DFT results

## NaCl (100)/AgI (110) interface
r2SCAN+rVV10 with HSE06 band edges results
VBO (NaCl − AgI): -1.13 eV
CBO (NaCl − AgI): 3.27 eV

## Fm-3m SrCl2(111) on P43212 SiO2(100)
r2SCAN+rVV10 with HSE06 band edges results
VBO (SrCl2 − SiO2): 1.62 eV
CBO (SrCl2 − SiO2): 0.675 eV

## BiGaO3 (100)/Zr3GeO8 (001) interface
r2SCAN+rVV10 with HSE06 band edges results
VBO (BiGaO3 − Zr3GeO8): 0.726 eV
CBO (BiGaO3 − Zr3GeO8): -2.05 eV

## SrF2 (111)/MnTe (0001) interface
r2SCAN+rVV10 with HSE06 band edges results
VBO (SrF2 − MnTe): -3.76 eV
CBO (SrF2 − MnTe): 4.24 eV

## LiCl (100)/NiF2 (100) interface
r2SCAN+rVV10 with HSE06 band edges results
VBO (LiCl − NiF2): 0.769 eV
CBO (LiCl − NiF2): 2.67 eV

## rhombohedral Al2O3 (0001)/SnS2 (0001) interface
r2SCAN+rVV10 with HSE06 band edges results
VBO (Al2O3 − SnS2): -0.164 eV
CBO (Al2O3 − SnS2): 5.75 eV

## I4/mcm Ba3SiO5(110) on Pmc21 AlGaN2(100) [wurtzite (11-20)]
r2SCAN+rVV10 with HSE06 band edges results
VBO (Ba3SiO5 − AlGaN2): -0.774 eV
CBO (Ba3SiO5 − AlGaN2): -0.223 eV

## P63mc GaN(11-20) on Fm-3m CaF2(110), fit 3
r2SCAN+rVV10 with HSE06 band edges results
VBO (GaN − CaF2): 3.96 eV
CBO (GaN − CaF2): -2.33 eV